Calculated properties

Task: estimate the r²SCAN result for a Zn atom (bonded to 4 O and 1 H; to 4 O without the defect; 1.78 Å from the defect) at an O vacancy holding one H (charge +1; as H on metal; the missing O was bonded to 1 Ga and 2 Zn; nearest metals Zn at 1.6 Å, Zn at 1.9 Å, Ga at 2.8 Å, Ga at 3.2 Å and Ga at 3.4 Å) in a-Ga-Zn-O (cation ratio Ga:Zn = 1:1) (remark: such values missed their lab check; a learned potential made the glass; includes a lasting rearrangement of the glass).
Answer: ⁶⁷Zn quadrupolar coupling constant C_Q -16.7 MHz and EFG asymmetry parameter η 0.50

Q: What does LAK on r2SCAN geometries give for a Zn atom (bonded to 4 O; to 5 O without the defect; 3.03 Å from the defect) at interstitial H (charge -1; as a hydroxyl; nearest metals In at 2.3 Å, Ga at 2.5 Å, Ga at 2.6 Å, Ga at 2.7 Å and Zn at 3.0 Å) in In-Ga-Zn oxide (amorphous, 2:3:1 metal atomic ratio) (remark: such values missed their lab check; a learned potential made the glass; metals trap two of the electrons, and in HSE06 such forms are almost never as stable as charge +1; includes a lasting rearrangement of the glass)?
A: The ⁶⁷Zn quadrupolar coupling constant C_Q is 25.7 MHz.

Task: estimate the LAK on r2SCAN geometries result for a Zn atom (neighbours O at 1.94, 2.00 and 2.01 Å; H at 1.73 Å; nearest metal Zn at 2.99 Å; 1.73 Å from the defect) at an O vacancy holding two H (charge 0; as two H on metals; the missing O was bonded to 4 Zn; nearest metals Zn at 1.9 Å, Zn at 1.9 Å, Zn at 1.9 Å, Zn at 2.2 Å and Ga at 3.5 Å) in In-Ga-Zn oxide (amorphous, 5:1:6 metal atomic ratio) (remark: such values missed their lab check; a learned potential made the glass).
Answer: ⁶⁷Zn quadrupolar coupling constant C_Q -13.2 MHz and EFG asymmetry parameter η 0.37

Q: What does r²SCAN give for a Zn atom (bonded to 4 O; 2.67 Å from the defect) at interstitial H (charge -1; as a hydroxyl; nearest metals Zn at 2.5 Å, Zn at 2.6 Å, Zn at 2.7 Å, Zn at 2.7 Å and In at 2.9 Å) in a-In-Zn-O (cation ratio In:Zn = 1:3) (remark: such values missed their lab check; a learned potential made the glass; it may ionize in a larger cell; metals trap two of the electrons, and in HSE06 such forms are almost never as stable as charge +1; includes a lasting rearrangement of the glass)?
A: The ⁶⁷Zn quadrupolar coupling constant C_Q is 11.0 MHz and the EFG asymmetry parameter η is 0.67.

Q: What does r²SCAN give for a Zn atom (bonded to 4 O; 3.94 Å from the defect) at an O vacancy with one H 2.2 Å away (charge -1; as H on metal; the missing O was bonded to 3 In and 1 Ga; the metals nearest to the vacant site are Ga at 1.6 Å, In at 2.2 Å, In at 2.5 Å, In at 2.5 Å and Ga at 3.4 Å) in In-Ga-Zn oxide (amorphous, 2:1:2 metal atomic ratio) (remark: such values missed their lab check; a learned potential made the glass; it may ionize in a larger cell; metals trap two of the electrons, and in HSE06 such forms are almost never as stable as charge +1)?
A: The ⁶⁷Zn quadrupolar coupling constant C_Q is -23.4 MHz and the EFG asymmetry parameter η is 0.33.

Task: estimate the r²SCAN result for a Zn atom (bonded to 4 O at 1.97 to 2.09 Å) in a-Ga-Zn-O (cation ratio Ga:Zn = 1:5) (defect-free, quenched sample 4) (remark: such values missed their lab check; a learned potential made the glass; the sign means little, as η is near 1).
Answer: ⁶⁷Zn quadrupolar coupling constant C_Q -17.4 MHz and EFG asymmetry parameter η 0.92

Task: estimate the HSE06 on r2SCAN geometries result for a Zn atom (neighbours O at 1.92, 2.09 and 2.13 Å; H at 1.54 Å; nearest metal Zn at 3.04 Å; 1.54 Å from the defect) at an O vacancy with one H 3.6 Å away (charge -1; as H on metal; the missing O was bonded to 1 In, 2 Ga and 1 Zn; the metals nearest to the vacant site are Ga at 1.3 Å, In at 1.7 Å, Zn at 2.7 Å, Ga at 3.1 Å and Zn at 3.3 Å) in In-Ga-Zn oxide (amorphous, 2:1:3 metal atomic ratio) (remark: such values missed their lab check; a learned potential made the glass; metals trap two of the electrons, and in HSE06 such forms are almost never as stable as charge +1).
Answer: ⁶⁷Zn quadrupolar coupling constant C_Q -39.6 MHz and EFG asymmetry parameter η 0.30

Q: What does LAK on r2SCAN geometries give for a Zn atom (bonded to 5 O; 3.90 Å from the defect) at an O vacancy with one H 3.3 Å away (charge -1; as H on metal; the missing O was bonded to 3 In and 1 Zn; the metals nearest to the vacant site are In at 1.7 Å, In at 2.1 Å, In at 2.5 Å, In at 2.7 Å and Zn at 3.7 Å) in In-Ga-Zn oxide (amorphous, 3:1:2 metal atomic ratio) (remark: such values missed their lab check; a learned potential made the glass; it may ionize in a larger cell; metals trap two of the electrons, and in HSE06 such forms are almost never as stable as charge +1)?
A: The ⁶⁷Zn quadrupolar coupling constant C_Q is -23.5 MHz.

Task: estimate the HSE06 on r2SCAN geometries result for a Zn atom (bonded to 4 O; 3.19 Å from the defect) at interstitial H (charge -1; as H on metal; nearest metals Zn at 1.8 Å, In at 2.0 Å, Zn at 2.8 Å, Zn at 3.0 Å and In at 3.0 Å) in a-In-Zn-O (cation ratio In:Zn = 1:2) (remark: such values missed their lab check; a learned potential made the glass; usually not the lowest form at this charge).
Answer: ⁶⁷Zn quadrupolar coupling constant C_Q 18.7 MHz

Task: estimate the r²SCAN result for a Zn atom (bonded to 4 O; 3.44 Å from the defect) at interstitial H (charge +1; as a hydroxyl; nearest metals Zn at 2.4 Å, Zn at 2.4 Å, Zn at 2.5 Å, In at 2.7 Å and Zn at 2.7 Å) in amorphous In-Zn oxide (In:Zn = 1:5) (remark: such values missed their lab check; a learned potential made the glass).
Answer: ⁶⁷Zn quadrupolar coupling constant C_Q -14.9 MHz and EFG asymmetry parameter η 0.53

Task: estimate the r²SCAN result for a Zn atom (neighbours O at 1.95, 1.96, 1.97 and 2.00 Å; nearest metal In at 3.02 Å; 2.5 Å from the defect) at interstitial H (charge +1; as a hydroxyl; nearest metals Zn at 2.5 Å, In at 2.6 Å, In at 2.6 Å, In at 3.3 Å and Zn at 3.4 Å) in In-Ga-Zn oxide (amorphous, 4:1:1 metal atomic ratio) (remark: such values missed their lab check; a learned potential made the glass).
Answer: ⁶⁷Zn quadrupolar coupling constant C_Q 14.6 MHz and EFG asymmetry parameter η 0.66

Q: What does LAK on r2SCAN geometries give for a Zn atom (neighbours O at 1.90 and 1.92 Å; H at 1.60 Å; nearest metal Zn at 2.98 Å; 1.6 Å from the defect) at an O vacancy with one H 3.0 Å away (charge -1; as H on metal; the missing O was bonded to 1 In and 2 Zn; the metals nearest to the vacant site are In at 1.5 Å, Zn at 1.7 Å, Zn at 2.6 Å, Ga at 3.1 Å and Zn at 3.1 Å) in amorphous In-Ga-Zn oxide (In:Ga:Zn = 1:1:4) (remark: such values missed their lab check; a learned potential made the glass; metals trap two of the electrons, and in HSE06 such forms are almost never as stable as charge +1)?
A: The ⁶⁷Zn quadrupolar coupling constant C_Q is 51.0 MHz and the EFG asymmetry parameter η is 0.20.

Q: What does LAK on r2SCAN geometries give for a Zn atom (bonded to 3 O; to 4 O without the defect; 2.46 Å from the defect) at an O vacancy holding one H (charge +1; as H on metal; the missing O was bonded to 2 Ga and 2 Zn; nearest metals Ga at 1.7 Å, Ga at 2.2 Å, Zn at 2.5 Å, Zn at 2.5 Å and Zn at 2.9 Å) in a-Ga-Zn-O (cation ratio Ga:Zn = 2:1) (remark: such values missed their lab check; a learned potential made the glass)?
A: The ⁶⁷Zn quadrupolar coupling constant C_Q is 55.5 MHz.

Q: What does LAK on r2SCAN geometries give for a Zn atom (bonded to 5 O; 3.30 Å from the defect) at an O vacancy holding one H (charge -1; as H on metal; the missing O was bonded to 2 Ga and 1 Zn; nearest metals Ga at 1.6 Å, Zn at 1.7 Å, Ga at 1.9 Å, Ga at 2.9 Å and Zn at 3.4 Å) in amorphous In-Ga-Zn oxide (In:Ga:Zn = 1:3:2) (remark: such values missed their lab check; a learned potential made the glass; it may ionize in a larger cell; metals trap two of the electrons, and in HSE06 such forms are almost never as stable as charge +1)?
A: The ⁶⁷Zn quadrupolar coupling constant C_Q is 23.9 MHz.

Q: What does LAK on r2SCAN geometries give for a Zn atom (bonded to 5 O; 3.89 Å from the defect) at interstitial H (charge -1; as a hydroxyl; nearest metals Ga at 2.4 Å, Ga at 2.4 Å, Zn at 2.6 Å, Ga at 3.2 Å and Ga at 3.3 Å) in InGaZnO₄ quenched into the amorphous state at 3 K ps⁻¹ (remark: such values missed their lab check; a learned potential made the glass; it may ionize in a larger cell; metals trap two of the electrons, and in HSE06 such forms are almost never as stable as charge +1)?
A: The ⁶⁷Zn quadrupolar coupling constant C_Q is 18.6 MHz.

Q: What does r²SCAN give for a Zn atom (bonded to 4 O at 1.94 to 2.12 Å) in a-Ga-Zn-O (cation ratio Ga:Zn = 1:2) (defect-free, quenched sample 3) (remark: such values missed their lab check; a learned potential made the glass)?
A: The ⁶⁷Zn quadrupolar coupling constant C_Q is 13.3 MHz and the EFG asymmetry parameter η is 0.53.

Q: What does LAK on r2SCAN geometries give for a Zn atom (bonded to 4 O; 2.95 Å from the defect) at interstitial H (charge -1; as H on metal; nearest metals Zn at 1.6 Å, Zn at 1.7 Å, Zn at 2.9 Å, Zn at 3.1 Å and Zn at 3.2 Å) in In-Ga-Zn oxide (amorphous, 1:3:6 metal atomic ratio) (remark: such values missed their lab check; a learned potential made the glass; usually not the lowest form at this charge; includes a lasting rearrangement of the glass)?
A: The ⁶⁷Zn quadrupolar coupling constant C_Q is 25.4 MHz.

Q: What does HSE06 on r2SCAN geometries give for a Zn atom (bonded to 4 O; 3.89 Å from the defect) at interstitial H (charge -1; as a hydroxyl; nearest metals Zn at 2.4 Å, In at 2.6 Å, In at 2.7 Å, Ga at 2.9 Å and Zn at 2.9 Å) in In-Ga-Zn oxide (amorphous, 1:1:2 metal atomic ratio) (remark: such values missed their lab check; a learned potential made the glass; it may ionize in a larger cell; metals trap two of the electrons, and in HSE06 such forms are almost never as stable as charge +1; includes a lasting rearrangement of the glass)?
A: The ⁶⁷Zn quadrupolar coupling constant C_Q is -29.9 MHz.

Q: What does HSE06 on r2SCAN geometries give for a Zn atom (bonded to 5 O; 2.75 Å from the defect) at interstitial H (charge -1; as H on metal; nearest metals In at 1.8 Å, Ga at 2.5 Å, Zn at 2.7 Å, In at 3.0 Å and Ga at 3.1 Å) in In-Ga-Zn oxide (amorphous, 3:2:1 metal atomic ratio) (remark: such values missed their lab check; a learned potential made the glass; usually not the lowest form at this charge)?
A: The ⁶⁷Zn quadrupolar coupling constant C_Q is -23.7 MHz.

Task: estimate the r²SCAN result for a Zn atom (bonded to 4 O; 4.00 Å from the defect) at an O vacancy holding one H (charge +1; as H on metal; the missing O was bonded to 3 In and 1 Zn; nearest metals Zn at 1.9 Å, In at 2.1 Å, In at 2.2 Å, In at 2.8 Å and Zn at 3.0 Å) in amorphous In-Ga-Zn oxide (In:Ga:Zn = 5:1:3) (remark: such values missed their lab check; a learned potential made the glass).
Answer: ⁶⁷Zn quadrupolar coupling constant C_Q 32.6 MHz and EFG asymmetry parameter η 0.20

Q: What does r²SCAN give for a Zn atom (bonded to 5 O at 1.93 to 2.15 Å) in In-Ga-Zn oxide (amorphous, 1:2:1 metal atomic ratio) (defect-free, quenched sample 6) (remark: such values missed their lab check; a learned potential made the glass)?
A: The ⁶⁷Zn quadrupolar coupling constant C_Q is 23.6 MHz and the EFG asymmetry parameter η is 0.47.

Task: estimate the LAK on r2SCAN geometries result for a Zn atom (bonded to 4 O; 3.08 Å from the defect) at an O vacancy holding one H (charge +1; as H on metal; the missing O was bonded to 1 In and 3 Zn; nearest metals In at 1.8 Å, Zn at 2.1 Å, Zn at 2.3 Å, Zn at 3.1 Å and Zn at 3.3 Å) in a-In-Zn-O (cation ratio In:Zn = 1:1) (remark: such values missed their lab check; a learned potential made the glass; includes a lasting rearrangement of the glass).
Answer: ⁶⁷Zn quadrupolar coupling constant C_Q 51.5 MHz

Task: estimate the HSE06 on r2SCAN geometries result for a Zn atom (bonded to 4 O at 1.94 to 2.08 Å) in a-In-Zn-O (cation ratio In:Zn = 2:1) (defect-free, quenched sample 4) (remark: such values missed their lab check; a learned potential made the glass; the sign means little, as η is near 1).
Answer: ⁶⁷Zn quadrupolar coupling constant C_Q 18.6 MHz

Q: What does HSE06 on r2SCAN geometries give for a Zn atom (with a share of the trapped electrons; neighbours O at 1.90, 1.96 and 2.10 Å; nearest metal In at 2.61 Å; 3.37 Å from the defect) at interstitial H (charge -1; as a hydroxyl; nearest metals Ga at 2.2 Å, Ga at 2.7 Å, Ga at 2.7 Å, Ga at 2.8 Å and In at 3.0 Å) in In-Ga-Zn oxide (amorphous, 1:4:1 metal atomic ratio) (remark: such values missed their lab check; a learned potential made the glass; metals trap two of the electrons, and in HSE06 such forms are almost never as stable as charge +1; includes a lasting rearrangement of the glass)?
A: The ⁶⁷Zn quadrupolar coupling constant C_Q is 26.3 MHz and the EFG asymmetry parameter η is 0.12.

Task: estimate the LAK on r2SCAN geometries result for a Zn atom (neighbours O at 1.86, 1.94, 2.05 and 2.12 Å; nearest metal Zn at 2.71 Å; 2.72 Å from the defect) at an O vacancy (charge +2; the missing O was bonded to 2 In, 1 Ga and 1 Zn; nearest metals In at 2.1 Å, Ga at 2.4 Å, In at 2.7 Å, Zn at 2.7 Å and In at 3.5 Å) in In-Ga-Zn oxide (amorphous, 2:1:1 metal atomic ratio) (remark: such values missed their lab check; a learned potential made the glass).
Answer: ⁶⁷Zn quadrupolar coupling constant C_Q -26.9 MHz and EFG asymmetry parameter η 0.89